* K$_2$MnPt$_9$Si$_5$ [No. 5]: GGA-PBEsol shear modulus 33 GPa, Young's modulus 91 GPa